First-principles data

## amorphous InGaZnO4 of low density (4.75 g/cm³), O atom (bonded to 2 In and 2 Zn; 3.31 Å from the defect) at interstitial H (charge +1; as a hydroxyl; nearest metals Zn at 2.4 Å, In at 2.5 Å, Zn at 2.8 Å, Zn at 2.9 Å and Ga at 3.2 Å)
DFT-r2SCAN results
remark: not checked against measurements; a learned potential made the glass; includes a lasting rearrangement of the glass; without the cell's charged background, about 0.2 eV higher per unit of positive charge; with the core hole its sign may differ
initial-state O 1s binding-energy shift (relative to its element's mean in the defect-free film): -0.14 eV
initial-state O 1s binding-energy shift (relative to the same atom without the defect): 0.01 eV